Calculations on gaseous Te(NHMe)2 (name: bis(methylamido)tellurium) with ωB97X-D3(BJ) yield a distance between the central Te atom and a coordinating N atom of 1.992 Å and a N-Te-N bond angle of 106 degrees.